Formula, Space group, Functional, CIELAB lightness L*, a*, CIE 1976 b* coordinate, Chroma C*
La2Sc2As2O, #139, r²SCAN, 58, 18, -5, 19
SrYGa2 intermetallic, #123, r²SCAN, 83, -3, 1, 3
RhAl6, Cmcm, r²SCAN, 87, 0.00, 0.00, 0.00
EuRu2Si2 (europium ruthenium silicide), #139, r²SCAN, 73, -2, 3, 4
GdZnIn, P63/mmc, r²SCAN, 76, 1, 4, 4
Mg6ZnIn intermetallic, #123, r²SCAN, 94, 3, 0.00, 3
Mg3Ag2Al4 intermetallic, #12, r²SCAN, 88, 1, -3, 3
YTeSe, Immm, r²SCAN+rVV10, 67, 3, 18, 18
CaLaPtCu intermetallic, #216, r²SCAN, 76, -11, 9, 14
GdSiI, #164, r²SCAN+rVV10, 64, 4, 8, 9
CaY4Zn5 intermetallic, #123, r²SCAN, 76, 0.00, 2, 2
Ti4Fe intermetallic, #139, r²SCAN, 79, -1, 0.00, 1